Computed values

- ScPt₅ (Cmmm, no. 65): r²SCAN (remark: metallic, and in good metals electrons carry most of the heat) bulk modulus divided by modulus of rigidity 2.73, longitudinal wave speed cL 4.36 km/s, transverse acoustic velocity 2.16 km/s, mean sound speed 2.43 km/s, Debye temperature 289 K, lower limit of lattice thermal conductivity 0.77 W/m-K